DFT results

formula  space group  case  functional  remark  result
Y2Zn2Al  P4/mbm  (100) surface, 13.8 Å film  DFT (r2SCAN)  -  vacuum work function 2.90 eV
trigonal PtHf₆Se₂  P31m, No. 157  I at the Se position, 1/12 substitution  r2SCAN+SOC  doubtful: it includes the strain energy of another functional's geometry  energy of substitution 2.65 eV
triclinic Ta₉As₂Te₁₆  P1, No. 1  closely spaced impurity pair  HISS  doubtful: it includes the strain energy of another functional's geometry  pair binding energy (negative = bound) 0.030 eV
tetragonal Ga₄Co₂Ru  I4/mmm, No. 139  -  DFT (r2SCAN)  -  V/N 13.7 Å³ per atom